Computed values

[HSE06 hybrid DFT] TaFe2Pb3O9 (space group P-3m1, #164), neutral vacant oxygen site (VO) (next to 2 Fe), 30-atom simulation cell, with respect to the elemental phases (remark: doubtful: it includes the strain energy of another functional's geometry): defect formation energy = -0.50 eV
[MACE-MPA-0 (machine-learned potential)] Hf2MoSi2 (space group P4/mbm, #127) (remark: without LO-TO splitting): highest optical phonon frequency at Γ = 441 cm^-1
[r²SCAN-L] Ni5Si (space group C2/m, #12): magnetization M = 0.18 μB/atom
[r2SCAN meta-GGA] WMoCrC3 (space group P3m1, #156), neutral vacant molybdenum site (VMo), simulation box of 24 atoms: mean outward relaxation of the nearest neighbours around the defect = 0.081 Å, maximum atomic displacement in the host lattice = 0.099 Å
[r2SCAN meta-GGA] Au8Ga3Sn2 (space group C2/m, #12), (100) surface plane, 20.0 Å thick: surface formation energy = 0.73 J m-2
[r²SCAN-L] infinite-layer SrCuO2 (space group P4/mmm, #123), substitutional bismuth impurity at the copper site (BiCu), 1 of 8 replaced (remark: doubtful: the average over energy may be far from the value at the Fermi level itself, and can even change the other way): density of states within about 0.4 eV of the Fermi energy = 0.171 states/eV per atom
[r2SCAN meta-GGA] CaYAgCu (space group F-43m), neutral Ca vacancy, 32-atom cell: density of states within about 0.4 eV of the Fermi energy = 0.707 states/eV per atom
[DFT (PBEsol)] PdGe3P2 (space group P1, #1): average volume per atom = 18.4 Å^3/atom
[DFT (PBEsol)] BaMnFeAs2 (space group I-4m2), (100) surface, 3.9 Å film: E_vac − E_F = 3.98 eV
[DFT (PBEsol)] LiMg2InSe4 (space group Ama2, #40): electron effective mass = 0.16 mₑ
[r2SCAN meta-GGA] TaFePt2 (space group I4/mmm, #139), (100) surface plane, 7.7 Å thick: magnetization M = 0.71 μB/atom
[r²SCAN+D3(BJ)] wurtzite cadmium sulfide (space group P63mc, #186), substitutional zirconium impurity at the cadmium site (ZrCd), 1 of 18 replaced (remark: doubtful: the moment doesn't fit the electron count, so bands are partly filled on this k-mesh): net spin magnetisation per cell = 1.75 Bohr magnetons, max. atomic spin moment m_s = 0.896 Bohr magnetons